When double perovskite YNaCs2Br6 is calculated with r2SCAN with spin-orbit coupling, the VB-edge spin splitting Δv from r2SCAN is 0.000 meV, the r2SCAN-calculated Rashba SOC parameter α of the VB edge is 0.00 eV Å, the conduction-band split-off energy (r2SCAN) is 0.058 eV, the conduction-band-edge spin splitting calculated with r²SCAN is 0.000 meV and the r2SCAN Rashba coefficient αR at the CBM is 0.00 eV Å.